Simulation summary

Formula  System  Functional  Shortest Sb-Cl distance (center to ligand) [Å]  Longest Sb-Cl distance (center to ligand) [Å]  Sb-N distance [Å]  Cl-Sb-Cl angle [degrees]  Smallest Cl-Sb-N angle [degrees]  Largest Cl-Sb-N angle [degrees]
gaseous SbCl2(NHMe)⁻  doublet, anion of: dichloro(methylamido)antimony  ωB97X-D3(BJ)  2.583  2.639  2.026  172  83  89